First-principles data

Formula & Symmetry & Case & Functional & Remark & Result \\
\hline
α-Si3N4 & P31c & Ge on Si's site, on the 6c site with 4 N neighbours at a mean 1.74 Å & HSE06 & - & nearest-neighbour Ge–N distance, charge state -4 1.94 angstrom; displacement of Ge from the lattice site in charge state -4 0.51 angstrom \\
non-crystalline InGaZnO4 formed by cooling at 270 kelvin per picosecond & - & O atom (bonded to 1 In, 1 Ga and 2 Zn; 2.60 Å from the defect) at an O vacancy holding one H (charge -1; as H on metal; the missing O was bonded to 1 In, 1 Ga and 2 Zn; nearest metals Ga at 1.7 Å, Zn at 1.9 Å, In at 2.1 Å, Zn at 2.2 Å and Zn at 3.4 Å) & r²SCAN & such values missed their lab check; a learned potential made the glass; metals trap two of the electrons, and in HSE06 such forms are almost never as stable as charge +1 & ¹⁷O quadrupole coupling C_Q (eQV_zz/h) 2.32 MHz; quadrupolar asymmetry 0.89 \\
one HF molecule on free-standing graphene with a 16-atom hole (four rings, fused as in pyrene) whose 10 rim atoms are replaced by O & - & - & rev-vdW-DF2 on r²SCAN+rVV10 geometries & r2SCAN+rVV10 missed its lab check on the few such cases measured & physisorption energy E_phys (negative if exothermic) -0.198 eV \\
monoclinic Ga2O3 & - & O-site Cl adjacent to Ga-site Be, charge +1, spin 1/2, on the Ga site with 4 O at a mean 1.84 Å and the O site with 3 Ga at a mean 1.91 Å, about C1 symmetry, nucleus: O with 1 Be at 1.68 Å and 2 Ga at 1.94 to 2.10 Å, with the most spin & r²SCAN on HSE06 geometries & - & ¹⁷O CQ -6.38 MHz; spin-up minus spin-down electron count in the atom's Voronoi cell 0.570 electrons \\
a-Ga-Zn-O (cation ratio Ga:Zn = 2:1) & - & O atom (of a hydroxyl; neighbours Zn at 1.91 Å (which has 4 O), Zn at 1.95 Å (4 O), Zn at 2.07 Å (4 O); H at 1.017 Å; 1.02 Å from the defect) at interstitial H (charge +1; as a hydroxyl; nearest metals Zn at 2.2 Å, Zn at 2.4 Å, Zn at 2.5 Å, Ga at 2.7 Å and Zn at 2.9 Å), convolved with a 1 eV broadening function, energies calibrated on the observed peak of ZnO & LAK with a full core hole on r²SCAN geometries & such values missed their lab check; a learned potential made the glass & O K-edge absorption onset at a cross section of 0.25 Mb 533.53 eV; O K-edge XAS centroid (528–548 eV) 540.00 eV; O K-edge XAS peak position (1st of 2 peaks) 539.9 eV; photon energy of O K-edge absorption peak 2 of 2 543.9 eV \\
ZrHfO4 & Pc, no. 7 & interstitial H adjacent to Hf-site Ti, polar orthorhombic phase, Hf and Zr in alternate (001) planes, charge -3, spin 1, about C1 symmetry, nucleus: Hf with 7 O at 2.04 to 2.28 Å, 3.53 Å from the atom with the most spin & PBEsol on HSE06 geometries & - & spin-up minus spin-down electron count in the atom's Voronoi cell 0.004 electrons \\
diamond cubic Si & Fd-3m & Au on Si's site next to interstitial Li, net spin 3 μB at charge +1 and 2 μB at charge 0 & r²SCAN & the spin is unsure; a lower electronic state was found; such barriers missed their lab check, and real ones can be far lower & electron capture barrier from Marcus theory (initial charge state +1) 1.33 eV; Marcus activation energy for hole capture by the defect in charge state 0 0.00 eV \\
bare monoclinic HfO2(001) & - & ordered monolayer of the thiol C11H22S (R-SH → RS* + H*, R = undec-10-enyl, H* on a surface anion) & rev-vdW-DF2 & this kind of calculation missed its lab check; at one density or more, includes a rearrangement of the surface & most favorable packing density by energy per molecule (2.53 or 3.79) 2.53 molecules/nm² \\
AlCpI2 adsorbed on Al-terminated NiAl(100) & - & - & rev-vdW-DF2 & an adsorbate's ring lies on the surface, and has nearly left its metal & ZPE change on adsorption -0.09 eV; adsorption-induced work function change at a coverage of one adsorbate per 1.0 nm² 0.69 eV; highest harmonic vibrational frequency of the adsorbate 2947 1/cm \\
the reaction Ni(acac)2(g) → Ni(s) + 5/2 C2H4(g) + 4 CO(g) + CH4(g) & - & acac: acetylacetonate & ωB97M-V with measured sublimation enthalpies & this method missed its lab check & enthalpy of reaction at 298 K 3.62 eV \\
solid Ga(C19H36N3)Cl2 (C19H36N3 has SMILES CC(C)N(C(=NC1CCCCC1)[N-]C1CCCCC1)C(C)C) & - & molecular solid, space group: C2/c, formula units per primitive cell: 2, packing: hypothetical, from the Al analog & rev-vdW-DF2 & - & ρ_calc 1.332 g/cm³; lattice parameter along the unique axis 10.205 angstrom \\
GaAs & F-43m, no. 216 & substitutional Si on the Ga site at the Ga core of the undissociated 60° dislocation, Burgers vector 1/2⟨110⟩, line along ⟨110⟩, glide plane (111), core structure: glide set, with a 5/7 ring and a single period, one defect per 16.0 Å of line & dielectric-dependent r²SCAN hybrid on r²SCAN geometries & the same calculation in r2SCAN missed its lab check in Si; includes the potential of a charged line, which depends on the cell & binding energy to the dislocation (positive = attractive) for a mid-gap Fermi level, charge state -1 at the core and +1 in the bulk 0.49 eV \\
interstitial O near the interface of SiO2 on Si(110) & - & 4.8 Å into the amorphous SiO2 from interface 1, bonded to 2 Si at charge 0, bonded to 2 Si at charge -2 & TASK & one site in one model; shallow levels aren't counted; the defect moves or rebonds away from this site; its depth differs with its charge & stable charge state throughout the Si band gap -2 e \\
a-SiO2 with 4.1 F atoms/nm² & - & etch step (*O)SiF3 + ClF3(g) → *OClF2 + SiF4(g) (ClF3 breaking the last Si-O back bond; once the site has reacted with 2 HF), initial d(Si-F) = 1.56, 1.57, 1.57 Å and d(Si-O) = 1.60 Å at the reacting Si, 1.60 Å bond broken, cell area 1.45 nm² & HSE06-D3(BJ)//r²SCAN+rVV10 with a CCSD(T) cluster correction & r2SCAN+rVV10 missed its lab check on barriers; a lower path may exist; one patch of a glass that a learned potential made; one site of one small amorphous model; the surface is metastable, as it has a lower form & Ea (from the adsorbed state) 1.41 eV; TS energy relative to isolated reactants 1.06 eV; backward activation energy Ea,b (adsorbed products as reference) 1.00 eV \\
the reaction SiHCl3* → SiHCl2* + Cl* on Co/Si-terminated CoSi(100) precovered with 1.3 iPr-amd per nm² & - & 1.56 nm² cell, iPr-amd: N,N'-diisopropylacetamidinate & r²SCAN+rVV10//rev-vdW-DF2 & the same calculation in rev-vdW-DF2 missed its lab check on clean surfaces' barriers; the saddle is mainly another motion than the bond's breaking; the slab's lower magnetic state isn't used & activation barrier relative to the adsorbed reactant 0.21 eV; reverse barrier height, Eb,rev, from products at infinite separation on the surface 2.15 eV \\
polar orthorhombic (Pca21) ZrO2 with Y on 6.25% of the cation sites and V on 6.25% of the cation sites & - & stress-free, one quasi-random Zr28Y2V2O64 cell, lowest unconstrained path found for polarization reversal in 32 formula units & HSE06 on r²SCAN+rVV10 geometries & - & theoretical band gap (at the transition state) 3.65 eV \\
a-In-Ga-O (cation ratio In:Ga = 1:2) & - & Ga atom (with a share of the trapped electrons; neighbours O at 1.90, 1.94 and 2.16 Å; nearest metal Ga at 2.62 Å; 3.17 Å from the defect) at interstitial H (charge -1; as a hydroxyl; nearest metals Ga at 2.5 Å, In at 2.6 Å, Ga at 2.8 Å, In at 2.9 Å and Ga at 2.9 Å) & LAK on r²SCAN geometries & such values missed their lab check; a learned potential made the glass; metals trap two of the electrons, and in HSE06 such forms are almost never as stable as charge +1; includes a lasting rearrangement of the glass & ⁷¹Ga NMR quadrupolar coupling parameter C_Q -37.7 MHz; quadrupolar asymmetry 0.74 \\
HfF4(100) & - & ligand transfer F* + GaCl3 → Cl* + GaFCl2, which hands Cl to a top Hf atom (originally bonded to 6 F), 1.52 nm^2 surface supercell & RPBE//r²SCAN+rVV10 & not checked against measurements & adsorption energy E_ads prior to reaction, with negative values for exothermic adsorption 0.05 eV; ΔE_rxn (separated reactants → separated products) 0.69 eV; reaction energy before product desorption, relative to the separated reactants 0.50 eV; reaction energy of the product desorption step 0.19 eV \\
one P atom on a free-standing h-BN monolayer with a single-hexagon pore (six atoms removed), each of the 6 pore-edge atoms saturated by one H & - & - & r²SCAN+rVV10 & not checked against measurements & further energy gain over its best ordinary site (at a site where it displaces an atom of the sheet, at coarser settings) 1.28 eV \\
the aqueous cleavage of the Ge-Si bond of GeH2(SiH3)-SiH3 (a cluster model of SiGe) by HF2⁻ & - & no further explicit waters, etchant at 1 mol/L, direct path with no adduct & ωB97M-V/SMD//B3LYP-D4 & this method missed its lab check; with so few waters the barrier may be far off; ωB97M-V's barriers for Ge and SiGe are far above those from measured etch rates & gas-phase electronic energy component of the Gibbs free energy of activation at 25 °C 28.2 kJ mol⁻¹; continuum solvation contribution to the Gibbs energy of activation at 25 °C 86.2 kJ mol⁻¹; contribution of the zero-point energy change to the free energy of activation at 25 °C -8.3 kJ mol⁻¹; thermal enthalpy component of the free energy barrier at 25 °C 4.0 kJ mol⁻¹; −TΔS contribution to ΔG‡ at 25 °C 29.0 kJ mol⁻¹ \\
NH3-promoted Si–N hydrolysis of the silicon nitride model cluster Si(NH2)F2-N(SiH3)2 in water & - & microsolvated by 3 extra waters, 1 mol/L etchant, associative route & ωB97M-V/C-PCM//B3LYP-D4 & this method missed its lab check; the change with temperature is unreliable; ωB97M-V's Si-N barriers are far below those from measured etch rates & log10 k (Eyring, per bond, k in s⁻¹, 80 °C, 1 M etchant) 5.3 \\
P21/c HfO2 with S substituting for 6.25% of the anions & - & Hf32O60S4 periodic cell, no epitaxial constraint, relaxed lattice & LDA & not checked against measurements & shortest pseudocubic lattice parameter 5.099 angstrom; intermediate axis length of the pseudocubic unit cell 5.151 angstrom; pseudocubic long-axis length 5.232 angstrom \\
unsupported w-AlN(10-10) film (P6_3mc, 6 cation layers) & - & p(3×2), clean surfaces, 1 La on Al sites per 92 Å², dopants in the top cation layer & LDA on r²SCAN+rVV10 geometries & not checked against measurements & solution energy (taking up rock-salt LaN and giving off wurtzite AlN) -1.253 eV per La; vacuum-level step change ΔΔE_vac (doped minus undoped, dopant side minus opposite side) -1.04 eV \\
clean InN(0001)-(2×2) with In adatoms & - & neutral Be atom on In's site, periodic surface cell, 1.30 nm² & r²SCAN+rVV10 & includes a rearrangement of the surface; the polar slab has an unscreened field; the reference's carrier lies at the surface, so it depends on that one's depth & Bader charge of the Be atom (in an adatom's place) 1.25 e \\
the aqueous cleavage of the Si-N bond of SiF3-N(SiH3)2 (a cluster model of silicon nitride) by H3PO4 & - & no further explicit waters, etchant at 1 mol/L, associative path & r²SCAN-D4/SMD//B3LYP-D4 & this method missed its lab check & free energy of the product complex with respect to the isolated reactants at 25 °C -2.9 kJ mol⁻¹ \\
TaN & P-62m, no. 189 & Cd in solid solution, chemical potentials bounded by the elemental phases or spontaneous vacancy formation, competing compounds not considered & PBEsol on r²SCAN geometries & the same calculation in r2SCAN missed its lab check; may not be converged with the cell's size; this route is in doubt & equilibrium activation energy Q for diffusion via Ta vacancies in the Ta-rich limit, measured from its lowest-energy site 7.68 eV; equilibrium activation energy Q for diffusion via Ta vacancies in the N-rich limit, measured from its lowest-energy site 4.99 eV \\
amorphous In-Ga oxide (In:Ga = 1:5) & - & Ga atom (bonded to 5 O; 3.99 Å from the defect) at interstitial H (charge +1; as a hydroxyl; nearest metals Ga at 2.3 Å, In at 2.4 Å, Ga at 2.5 Å, In at 2.7 Å and Ga at 2.8 Å) & r²SCAN & such values missed their lab check; a learned potential made the glass & ⁷¹Ga NMR quadrupolar coupling parameter C_Q 28.5 MHz; quadrupolar asymmetry 0.21 \\
Hf(HF)NF3* → HfNF3* + HF* on Hf/N-terminated HfN(100) & - & - & rev-vdW-DF2 & freeing the products takes more than this barrier; a reactant or product has no intact minimum & length of the breaking Hf-F bond in the transition state 3.72 angstrom; ν_imag of the transition state (magnitude, slab frozen) 43 1/cm; net adsorbate charge at the transition state from Bader analysis -1.51 e; change in forward activation energy on including zero-point energy 0.00 eV \\
reaction SiH3N(CH3)2* → N(CH3)2* + SiH3* on Ni/Si-terminated NiSi(111) precovered with 8.6 CO per nm² & - & cell cross-section 1.16 nm^2 & RPBE//rev-vdW-DF2 & the surface itself rearranges; the layer rearranges into a higher form than its reference, and a lower one may exist; only an estimate, as no saddle converged; the reactant is unbound in this method, so this means little & activation barrier relative to the adsorbed reactant 3.70 eV \\
CHCCCHO(ads) → CHCCCO(ads) + H(ads) on the Ir(100) surface & - & - & harmonic transition-state theory on RPBE//rev-vdW-DF2 & - & 200 °C forward rate constant, log10(k/s⁻¹) 11.3; 300 °C forward rate constant, log10(k/s⁻¹) 11.7; 400 °C forward rate constant, log10(k/s⁻¹) 12.1; log10 of the reverse rate coefficient in s⁻¹ per surface site at 300 °C, for unit coverages of the reacting species 6.2 \\
bare Rh(111) following chlorine adsorption, 1.3 × 10¹⁴ cm⁻² Cl added & - & 0.75 nm^2 surface supercell & r²SCAN+rVV10 & its electronic state is in doubt; r2SCAN+rVV10's magnetism here may be an artefact & mean atoms-in-molecules (AIM) charge on added Cl attached to 3 Rh in an fcc hollow -0.41 e; average bond distance r(Cl–Rh) at the fcc adsorption site (added Cl coordinated by 3 Rh) 2.427 angstrom \\
single Cu adatom on Al(111) with In in a quarter of its top layer & - & - & GGA-PBEsol & not checked against measurements; the adatom is metastable, as it's lower once it enters or rearranges the surface; the added element's arrangement is assumed & exchange diffusion barrier with a surface atom 0.368 eV \\